DFT results

Calculations on the perfect a-type screw dislocation in the basal plane of gallium nitride [No. 186] (Burgers vector 1/3⟨11-20⟩, line along ⟨11-20⟩, core structure: shuffle set, in the middle of a six-membered ring, dipole array with cores 16 Å apart) with HSE06 on r2SCAN geometries (remark: not checked against measurements) yield a line energy (core and elastic parts) of 1.385 eV/Å.

With HSE06 on r2SCAN geometries, we obtain for the 30-degree Shockley partial in aluminum phosphide [No. 216] (Burgers vector 1/6⟨112⟩, line along ⟨110⟩, glide plane (111), core structure: glide set, with its core atoms paired along the line, dipole array with cores 19 Å apart) (remark: not checked against measurements) a line energy (core, elastic and stacking fault parts, mean of the Al and P cores) of 0.446 eV/Å.

Calculations on the Lomer dislocation in germanium [No. 227] (Burgers vector 1/2⟨110⟩, line along ⟨110⟩, glide plane (001), core structure: 5/7 ring, dipole array with cores 20 Å apart) with HSE06 on r2SCAN geometries (remark: not checked against measurements; the cell has little or no gap, so it may not be converged; an electronic state is unsure; the crystal between the cell's cores is strongly sheared) yield a line energy (core and elastic parts) of 0.994 eV/Å.

Calculations on the 30° Shockley partial dislocation on the basal plane in indium nitride [No. 186] (Burgers vector 1/3⟨1-100⟩, line along ⟨11-20⟩, glide plane (0001), core structure: glide set, unreconstructed, dipole array with cores 17 Å apart) with LAK on r2SCAN geometries (remark: not checked against measurements; the cell has little or no gap, so it may not be converged) yield a line energy (core, elastic and stacking fault parts, mean of the In and N cores) of 0.554 eV/Å.

With dielectric-dependent r2SCAN hybrid on r2SCAN geometries, we obtain for the positive Frank partial dislocation in gallium antimonide [No. 216] (b = 1/3⟨111⟩, line direction ⟨110⟩, stacking fault on (111), lowest-energy core structure found, dislocation dipole array with core separation 22 Å) (remark: not checked against measurements; the cell has little or no gap, so it may not be converged; an electronic state is unsure) a line energy (core, elastic and stacking fault parts, mean of the Ga and Sb cores) of 0.869 eV/Å.

With RPBE on PBEsol geometries, we obtain for the Lomer dislocation in aluminum [No. 225] (Burgers vector 1/2⟨110⟩, line along ⟨110⟩, glide plane (001), core structure: compact, dipole array with cores 42 Å apart) (remark: not checked against measurements) a line energy (core and elastic parts) of 0.698 eV/Å.

With HSE06 on r2SCAN geometries, we obtain for the positive Frank partial dislocation in zinc telluride [No. 216] (b = 1/3⟨111⟩, line direction ⟨110⟩, stacking fault on (111), lowest-energy core structure found, dislocation dipole array with core separation 22 Å) (remark: not checked against measurements) a line energy (core, elastic and stacking fault parts, mean of the Te and Zn cores) of 0.769 eV/Å.

With dielectric-dependent r2SCAN hybrid on r2SCAN geometries, we obtain for the TED in aluminum nitride [No. 186] (Burgers vector 1/3⟨11-20⟩, line along [0001], glide plane (1-100), core structure: 5/7 ring, dipole array with cores 18 Å apart) (remark: not checked against measurements) a line energy (core and elastic parts) of 3.091 eV/Å.

With dielectric-dependent r2SCAN hybrid on r2SCAN geometries, we obtain for the Lomer dislocation in aluminum arsenide [No. 216] (Burgers vector 1/2⟨110⟩, line along ⟨110⟩, glide plane (001), core structure: 5/7 ring, dipole array with cores 20 Å apart) (remark: not checked against measurements; the crystal between the cell's cores is strongly sheared) a line energy (core and elastic parts, mean of the Al and As cores) of 1.168 eV/Å.

Calculations on the vacancy-type Frank partial dislocation in gallium phosphide [No. 216] (Burgers vector 1/3⟨111⟩, line along ⟨110⟩, fault plane (111), core structure: 5/7 ring, with every atom fourfold, dipole array with cores 16 Å apart) with HSE06 on r2SCAN geometries (remark: not checked against measurements; the cell has little or no gap, so it may not be converged) yield a line energy (core, elastic and stacking fault parts, mean of the Ga and P cores) of 1.249 eV/Å.

With dielectric-dependent r2SCAN hybrid on r2SCAN geometries, we obtain for the 90-degree Shockley partial in cadmium telluride [No. 216] (Burgers vector 1/6⟨112⟩, line along ⟨110⟩, glide plane (111), core structure: glide set, unreconstructed, dipole array with cores 22 Å apart) (remark: not checked against measurements; the cell has little or no gap, so it may not be converged) a line energy (core, elastic and stacking fault parts, mean of the Cd and Te cores) of 0.361 eV/Å.

Calculations on the undissociated screw dislocation in silicon [No. 227] (Burgers vector 1/2⟨110⟩, line along ⟨110⟩, core structure: glide set, reconstructed with a double period, dipole array with cores 19 Å apart) with HSE06 on r2SCAN geometries (remark: not checked against measurements) yield a line energy (core and elastic parts) of 0.932 eV/Å.